DFT results

ordered Ga₀.₂₅Al₀.₇₅As₀.₅P₀.₂₅Sb₀.₂₅ [Cm] by LDA => atomic volume 23 A^3/atom